Within r²SCAN+rVV10, a rearranged form of amorphous Al2O3 with OH, after replacing 5.4 OH per nm² by Br (1.11 nm² cell) (remark: a rebuilt layer, which a real surface needn't reach; one patch of a glass that a learned potential made) is found to have a broken backbonds per supercell of 5.

Within r²SCAN+rVV10, the initially clean (100) surface of NiO after 2.9 O per nm² have each been replaced by 2 Cl (cell area 1.38 nm²) (remark: a rebuilt layer, which a real surface needn't reach) is found to have a broken backbonds per supercell of 3.

Within r²SCAN+rVV10, Cl-passivated Si0.5Ge0.5(100)-2×1 (1 Cl/dimer atom) at an added O coverage of 13.1 atoms nm⁻² (cell area 1.23 nm²) (remark: a rebuilt layer, which a real surface needn't reach; one random arrangement of the alloy) is found to have a broken backbonds per supercell of 28.

fluorinated rutile-phase TiO2(110) in a rearranged configuration with bridging and terminal fluorine, at an adsorbed HF loading of 7.0/nm² (cell area 1.15 nm²) was studied in r²SCAN+rVV10 (remark: a rebuilt layer, which a real surface needn't reach; sensitive to the slab's thickness), where its broken backbonds per supercell equals 19.

Within r²SCAN+rVV10, Si(111) with one H on every top Si atom after H→I exchange of 0.9 per nm² (cell area 1.15 nm²) is found to have a broken backbonds per supercell of 0.0.

Br/TiN(100) with 16.8 Br atoms nm⁻² adsorbed on the originally clean surface (cell area 0.71 nm²) was studied in r²SCAN+rVV10 (remark: a rebuilt layer, which a real surface needn't reach; the slab may be too thin), where its broken backbonds per supercell equals 29.

Within r²SCAN+rVV10, hydrogen-modified NiSi(010) (initially bare, 28.3 adsorbed H/nm², Pnma indexing with b as the smallest lattice constant) (cell area 1.13 nm²) (remark: a rebuilt layer, which a real surface needn't reach; the starting surface has a lower form) is found to have a broken backbonds per supercell of 14.

Within r²SCAN+rVV10, the hydroxylated monoclinic HfO2(-111) surface bearing 2.3 terminal OH/nm² and 2.3 bridging OH/nm², after 3.1 OH/nm² were substituted by F (cell area 1.31 nm²) is found to have a broken backbonds per supercell of 0.0.

monolayer MoS2 with 0.7 S per nm² replaced by O (cell area 1.40 nm²) was studied in r²SCAN+rVV10, where its broken backbonds per supercell equals 0.0.

Within r²SCAN+rVV10, a reconstructed, initially bare β-Ga2O3(010) surface with 5.1 HF/nm² adsorbed (cell area 1.37 nm²) (remark: a rebuilt layer, which a real surface needn't reach) is found to have a broken backbonds per supercell of 14.

Within r²SCAN+rVV10, initially bare CoSi2(111), ending in a Si-Co-Si trilayer, after adsorbing 0.9 H per nm² (cell area 1.10 nm²) is found to have a broken backbonds per supercell of 0.0.

Within r²SCAN+rVV10, initially bare Ni(100), after adsorbing 25.0 H per nm² (0.96 nm² cell) (remark: a rebuilt layer, which a real surface needn't reach; its electronic state is in doubt) is found to have a broken backbonds per supercell of 8.